Calculated properties

Formula, Space group, System, Method, Remark, Result
In2Ag2Au3, "C2/m, no. 12", -, r2SCAN, doubtful: it includes the strain energy of another functional's geometry, heat of formation -0.10 eV per atom
Sn5Cu6Au, "P-6m2, no. 187", "neutral interstitial tin (Sn(i)), 36-atom cell, chemical potentials of the pure elements", r2SCAN, -, E_f 0.14 eV